DFT results

According to r²SCAN+rVV10, a two-layer H-MoTe2 slab with parallel orientation and AbA-BcB stacking order (at -4% biaxial strain, sites lettered from the bottom, anions in capitals) (remark: not checked against measurements) has a theoretical band gap Eg of 0.99 eV. At the harmonic transition-state theory on optB88-vdW//rev-vdW-DF2 level, the reaction AlFI* → AlI* + F* on Al-terminated Al3Ta(110) (remark: the same calculation in rev-vdW-DF2 missed its lab check on barriers) shows a log10 of the forward rate coefficient in s⁻¹ at 200 °C of 6.0, a log10 of the forward rate coefficient in s⁻¹ at 300 °C of 7.3 and a log10 of the forward rate coefficient in s⁻¹ at 400 °C of 8.1. According to ωB97M-V//PBE0-D3(BJ), the gas-phase reaction B(vinyl)Cl2 → BHCl2 + C2H2 (remark: not checked against measurements) has a reaction enthalpy at 298 K of 204.3 kJ mol⁻¹, a Gibbs free energy of reaction at 298 K and 1 bar of 162 kJ mol⁻¹, a Gibbs free energy of reaction at 500 K and 1 bar of 133 kJ mol⁻¹ and a Gibbs free energy of reaction at 700 K and 1 bar of 103 kJ mol⁻¹. According to DFT-HSE06, La_Si in 4H-silicon carbide (4H polytype, quasi-cubic (k) Si site, charge -1) (remark: from a small supercell, whose images affect the defect strongly) has a minimum principal value of the onsite force-constant tensor Φii of the lanthanum atom of 20.1 eV/Å², an on-site IFC of La (intermediate axis) of 20.1 eV/Å² and an on-site spring constant k_max of lanthanum in the direction of greatest stiffness of 21.0 eV/Å². According to PBE0-D3(BJ)//ωB97X-D3(BJ), the gas-phase DEA channel RuBr2(CO)4 + e⁻ → RuBr2(CO)3⁻ + CO (remark: not checked against measurements) has a thermodynamic energy threshold E_thr at 0 K of -1.60 eV. According to rev-vdW-DF2, platinum tetrafluoride (space group Fdd2) (remark: not checked against measurements; has imaginary modes) has a Gibbs free energy of formation at 200 °C from solid Pt and F2 gas at 1 bar (harmonic approximation) of -0.968 eV/atom, a Gibbs free energy of formation at 300 °C from solid Pt and F2 gas at 1 bar (harmonic approximation) of -0.903 eV/atom and a Gibbs free energy of formation at 400 °C from solid Pt and F2 gas at 1 bar (harmonic approximation) of -0.839 eV/atom. According to LAK + defect scattering theory, F_i in Ni2Al3 (space group P-3m1) (remark: not checked against measurements) has an orientationally averaged specific residual resistivity (dilute limit) of 5.21 μΩ cm per at.%. According to DFT-r2SCAN, Li_Zr in m-zirconia (net spin 1 μB at charge -2 and 0 μB at charge -3) (remark: one charge is never the lowest (negative U); such values missed their lab check) has an effective vibrational quantum ħΩ at charge -2 along the generalized coordinate Q between charge states -2 and -3 of 34 meV, an E_rel (q = -3, from the q = -2 geometry) of 1.25 eV, a Huang–Rhys factor S for relaxation in charge state -3 from the geometry of charge state -2 of 25, an effective vibrational quantum ħΩ at charge -3 along the generalized coordinate Q between charge states -2 and -3 of 44 meV and a PL FWHM (0 K, electron capture, initial charge -2) of 0.61 eV.